Simulation summary

Crystal	Space group	System	Functional	Remark	Result
RhCl adsorbed on Si-terminated MnP-type RhSi(011) (axes b < a < c) precovered with 3.8 Cl per nm²	-	1.58 nm² cell	optB88-vdW//rev-vdW-DF2	the same calculation in rev-vdW-DF2 missed its lab check on clean surfaces; an adsorbed state may be short-lived	change in E_ads with respect to the pristine surface (positive = less strongly bound) -0.02 eV
pristine rutile GeO₂(110) after adsorption of 0.9 HF/nm²	-	1.07 nm² cell	r2SCAN+rVV10	from a provisional projection; sensitive to the slab's thickness	back-bond strength as mean ICOHP before modification, O–Ge bonds that stay intact at surface O bonding to 1 added H -7.64 eV; ICOHP_avg,after of retained O–Ge back bonds for surface O coordinated by 1 added H -5.12 eV
adsorbate-free Al(111) surface	-	ordered monolayer of the sulfonic acid C6H6O3S (R-SO3H → RSO3* + ½ H2, R = phenyl), 4.84 molecules per nm², 2 per cell	optB88-vdW on rev-vdW-DF2 geometries	not checked against measurements; noisy by about 0.05 eV	work function of the bare surface 4.21 eV
a single Ga adatom on bare GaAs(110)	-	-	transition-state theory on HSE06//r2SCAN+rVV10 with r2SCAN+rVV10's prefactor	the same calculation in r2SCAN+rVV10 missed its lab check on barriers	Γ_hop per path in the second easiest direction at 25 °C 380 s⁻¹; Γ_hop per path in the second easiest direction at 100 °C 34000 s⁻¹; Γ_hop per path in the second easiest direction at 250 °C 5.6e+06 s⁻¹; Γ_hop per path in the second easiest direction at 400 °C 9.5e+07 s⁻¹
hexagonal La₂O₃	-	pair made of aluminum on the lanthanum site and zirconium on the lanthanum site (Al_La–Zr_La), charge +1	r²SCAN	such values missed their lab check	O 1s binding energy shift relative to defect-free bulk in the initial-state approximation (single atom 0.9 Å from the defect centre) 0.42 eV; O 1s binding energy shift relative to defect-free bulk in the initial-state approximation (single atom 2.1 Å from the defect centre) -0.10 eV; ΔEB(O 1s) relative to the perfect crystal (initial state, mean of 2 atoms 2.6 Å from the defect centre) 0.36 eV; ΔEB(O 1s) relative to the perfect crystal (initial state, mean of 2 atoms 2.9 Å from the defect centre) 0.22 eV; ΔEB(O 1s) relative to the perfect crystal (initial state, mean of 2 atoms 3.0 Å from the defect centre) 0.41 eV; O 1s binding energy shift relative to defect-free bulk in the initial-state approximation (single atom 3.8 Å from the defect centre) 0.54 eV
thermal ALD of Ni on Ni(111) cycling Ni(dmap)2 (step 1), O₃ (step 2) and H₂ (step 3)	-	doses: 10 Pa for 2 s then 100 Pa for 10 s then 100 Pa for 10 s, with 5 s purges, dmap: 1-dimethylamino-2-propoxide	a mean-field microkinetic model on rev-vdW-DF2 (worse than guessing on published processes)	this model missed its lab check; may miss an oxide, with no Hubbard U; the model has no sink for the precursor's carbon, so any that stays limits growth; self-limited growth	net growth per cycle (GPC) of Ni at 100 °C 2.1 atoms/nm²; net growth per cycle (GPC) of Ni at 200 °C 16 atoms/nm²; net growth per cycle (GPC) of Ni at 300 °C 27 atoms/nm²
the second transition state in the aqueous oxidation of the Ge-Ge bond of GeH(OH)2-GeH3 (a cluster model of germanium) by H2O2 with HCl	-	3 further explicit waters, etchant at 1 mol/L, its parts already together, multistep oxidation; at this point: Ge-O forms, Ge-Ge breaks, O-O breaks and H transfer	B3LYP-D4/C-PCM	-	internuclear distance of the scissile Ge–Ge bond to the leaving group 2.600 Å; imaginary frequency magnitude 537 cm-1
amorphous multicomponent oxide with In, Ga and Zn cations in a mole ratio of 3:1:1	-	O atom (bonded to 3 In and 1 Zn; 3.12 Å from the defect) (the lower in coupling of 2 such) at an O vacancy holding one H (charge -1; as H on metal; the missing O was bonded to 2 In and 2 Zn; nearest metals Zn at 1.8 Å, Zn at 1.9 Å, In at 2.1 Å, In at 2.6 Å and Zn at 3.7 Å)	r²SCAN	such values missed their lab check; a learned potential made the glass; it may ionize in a larger cell; metals trap two of the electrons, and in HSE06 such forms are almost never as stable as charge +1	nuclear quadrupole coupling constant C_Q of ¹⁷O -0.95 MHz; quadrupolar asymmetry parameter ηQ 0.74
sodium and yttrium co-doped ZnO, rocksalt phase, at 4.17% and 4.17% of the cation sites, respectively	-	stress-free, one quasi-random Zn44Na2Y2O48 cell	r2SCAN+rVV10	-	effective CN of Zn 5.9; average bond length lav of Zn 2.130 Å; effective CN of Y 6.0; average bond length lav of Y 2.232 Å; effective CN of Na 6.0; average bond length lav of Na 2.276 Å
β-Si3N4(0001) with 6.0 NH2 and 6.0 NH per nm²	-	band of the rock of CH3 bonded to C (mixed with the rock of CH2 bonded to C and Ru; the lower in wavenumber of 2 such; 2 modes per cell) at the reacting site after the step Ru(dmbd)(CO)3 → Ru(dmbd)(CO)2* + CO (dmbd = 2,3-dimethylbutadiene), 1.5 nm² cell	r2SCAN+rVV10	such values missed their lab check in r2SCAN+rVV10; the product may have lower forms	intensity-weighted harmonic frequency ΣI_iω_i/ΣI_i 999 cm-1; harmonic wavenumber with deuterium substituted for hydrogen 789 cm-1
adsorbed Rh(CH₂CHCH₂)(CO)₂ on Rh(100)	-	-	detailed balance with unit sticking on RPBE//rev-vdW-DF2	the same calculation in rev-vdW-DF2 missed its lab check on binding energies	log10(k_des/s⁻¹) at 200 °C 0.5; log10(k_des/s⁻¹) at 300 °C 3.7; log10(k_des/s⁻¹) at 400 °C 5.9
H₂O* → OH* + H* on Ir(111) at a MeCp precoverage of 1.9 nm⁻²	-	1.61 nm² cell	r2SCAN+rVV10//rev-vdW-DF2	the same calculation in rev-vdW-DF2 missed its lab check on clean surfaces' barriers; any barrier to entering the layer is left out	saddle-point energy with respect to the gaseous reactant 0.17 eV
IrSi	Pnma, no. 62	hafnium on the iridium site (Hf_Ir), rich limits set by the pure elements or spontaneous vacancies, ignoring other compounds	PBEsol on r2SCAN geometries	not checked against measurements	Hf impurity formation energy in the Ir-rich limit, referenced to bulk Hf 0.35 eV; Hf impurity formation energy in the Si-rich limit, referenced to bulk Hf -1.10 eV
α-cristobalite SiO₂(101) slab bearing 4.9 single silanols (≡Si-OH) per square nanometer of surface	-	band of the antisymmetric C-H stretch of CH3 bonded to Si (4 modes per cell) at the reacting site after the step O-H* + SiMe3(OMe) → O-SiMe2(OMe)* + CH4, 1.6 nm² cell	rev-vdW-DF2	the product may have lower forms	average interatomic distance in the bonds that stretch 1.102 Å
α-Al2O3	R-3c	Cl on O's site next to Ga on Al's site, in its lowest form at each charge	HSE06	the supercell may bias an open shell's anisotropy; not checked against measurements	(+2/+1) charge transition level above the VBM at +1.5% hydrostatic volume change 0.093 eV; (+2/+1) charge transition level above the VBM at +2% biaxial strain in the (001) plane 0.014 eV; Fermi level above EV at which the stable charge state changes between +2 and +1, for the lowest-energy defect orientation at -1% strain under uniaxial stress along [100] 0.004 eV; Fermi level above EV at which the stable charge state changes between +2 and +1, for the lowest-energy defect orientation at +1% strain under uniaxial stress along [100] 0.028 eV
Pt	Fm-3m, no. 225	step running along the [010] direction on the (100) facet, unreconstructed, one layer high, from the vicinal (701) surface with terraces 13.7 Å wide	LDA on rescaled PBEsol geometries	rough, as it depends on the slab's thickness; such dipoles came out smaller than the few measured ones	step-induced dipole moment μ per edge repeat (μ > 0 lowers the work function) 0.148 D
(NH₂ + H)/Si(100)-(2×1) (one pair on each dimer, every NH₂ on the same side of the row)	-	etch step (*Si)2(*SiH)Si(NH2) + HCl(g) → (*Si)2SiCl(NH2) + *SiH2 (HCl breaking the Si-Si dimer bond), 1.18 nm² cell	r2SCAN+rVV10	this method missed its lab check on barriers; a higher saddle may lie on the way; a proton is already shared or passed in the adsorbed state	activation energy from the adsorbed state 1.47 eV
bilayer of a-HfO₂ on top of a-In₃GaZn₂O₈	-	Hf atom (bonded to 7 O at 2.05 to 2.32 Å; bonded to the added O; 3.2 Å into the amorphous HfO2 from the interface) at interstitial O (charge 0; 2.8 Å into the amorphous HfO2 from the interface) in a stack	HSE06	one small model of the interface; includes a wider rearrangement of the stack; atoms move off their sites	IAO partial charge on Hf in the ground state 1.58 e
θ-TaN(0001), with a full layer of NH in the places of the next N	-	Cl atom (in Cl3H2NTa; bonded to Ta; accepting 2 H bonds from N; one of 3 alike) of the adsorbed product of the step N-TaCl4* + NH2 → N-TaCl3(NH2)* + Cl (earlier: TaCl5 binds at N-H and loses Cl as HCl), coverage 1.12 per nm²	RPBE ΔSCF on r2SCAN+rVV10 geometries	not checked against measurements; an idealized termination; the slab is probably too thin, so it may be 0.4 eV off; the product may have lower forms	ΔEB(Cl 2p3/2) + Φ(adsorbate-free surface), relative to the average over 5 Cl bonded to Ta in gaseous TaCl₅ -4.28 eV
baddeleyite (ZrO₂)	-	pair made of carbon on the oxygen site and chlorine on the oxygen site (C_O–Cl_O), charge -2, spin 1/2, on the O site with 4 Zr at a mean 2.21 Å and the O site with 3 Zr at a mean 2.09 Å, about C1 symmetry, nucleus: Zr with 6 O at 2.11 to 2.28 Å and 1 Cl at 2.41 Å, with the most spin	PBEsol on HSE06 geometries	-	net spin within the atom's Voronoi cell 0.296 electrons
gaseous Cr(CO)5(PH3)	-	name: pentacarbonyl(phosphine)chromium	G0W0@ωB97X-D3(BJ)//ωB97X-D3(BJ)	not checked against measurements	binding energy of occupied level 1 counted down from the HOMO, degenerate levels counted once 7.8 eV; binding energy of occupied level 2 counted down from the HOMO, degenerate levels counted once 7.9 eV; binding energy of occupied level 3 counted down from the HOMO, degenerate levels counted once 11.6 eV; binding energy of occupied level 4 counted down from the HOMO, degenerate levels counted once 13.7 eV; binding energy of occupied level 5 counted down from the HOMO, degenerate levels counted once 14.0 eV; binding energy of occupied level 6 counted down from the HOMO, degenerate levels counted once 14.4 eV
VSi₂	P6₂22, no. 180	freestanding 1.07-nm-thick (10-11)-oriented thin film, 23 atomic layers, both faces Si-terminated and cut 0.60 Å above the next Si layer, 300 K, current along [1-210], by projection on atomic spheres	r²SCAN	magnetic here, unlike the bulk, perhaps spuriously; functionals differ widely on its moments	ballistic conductance projected onto layer 1 from the top (Si), normalised to the total 0.8 %; ballistic conductance projected onto layer 2 from the top (Si), normalised to the total 1.4 %; ballistic conductance projected onto layer 3 from the top (Si), normalised to the total 1.3 %; proportion of the total ballistic conductance G_bal on the V and Si atoms of plane 4 from the top 9.3 %; ballistic conductance projected onto layer 5 from the top (V), normalised to the total 7.8 %; proportion of the total ballistic conductance G_bal on the V and Si atoms of plane 6 from the top 9.6 %
ruthenium (10-10) surface, bare before adsorption, with 26.2 × 10¹⁴ H atoms/cm² adsorbed	-	0.92 nm² cell	r2SCAN+rVV10	r2SCAN+rVV10's magnetism here may be an artefact	mean net atomic charge (Bader) before modification, surface Ru that gains 2 added H neighbours -0.03 e; q_Ru from Bader analysis, averaged over surface Ru with 2 bonded added H, after modification 0.15 e; avg. Ru-Ru back bond length, surface before modification, intact bonds, surface Ru with 2 added H 2.642 Å; final mean length of surviving Ru–Ru back bonds at surface Ru coordinated by 2 added H 2.653 Å
short-circuited W(110)/Hf₀.₅Zr₀.₅O₂(001)/W(110) capacitor with a polar Pca2_1 film	-	8 cation planes thick, ordered alloy, bcc W strained to fit the film, abrupt single-domain model, polarization counted from cubic fluorite, with Mo in place of the metal of the electrode's first plane at its top interface	LDA on r2SCAN+rVV10 geometries	not checked against measurements	change in mean electron barrier of both interfaces on polarization reversal (Pup − P_down) -0.23 eV; excess energy of the P↑ state over the P↓ state 0.13 J/m2